Rb₂Cu₂HfSe₄ (space group C2/m, #12) by r2SCAN+rVV10 => formation energy -1.14 eV atom⁻¹
La₂Ag₃In₄Ga (space group P4̄m2, #115) by DFT-r2SCAN => formation energy -0.44 eV atom⁻¹
Mg₂NbNi₉ (space group P4/mmm, #123) by DFT-r2SCAN => formation energy -0.14 eV atom⁻¹
Ca₃Au₈Sn₃ (space group C2/m, #12) by DFT-r2SCAN => formation energy -0.55 eV atom⁻¹
MgMn3Rh4 (space group Pmmm) by DFT-r2SCAN => formation energy -0.45 eV atom⁻¹
NpIn₇ (space group Fm3̄m, #225) by DFT-r2SCAN => formation energy -0.17 eV atom⁻¹
Zr3CoNi (space group C2/m) by DFT-r2SCAN => formation energy -0.19 eV atom⁻¹
LaEuPd4P4 (space group P4/mmm) by DFT-r2SCAN => formation energy -1.03 eV atom⁻¹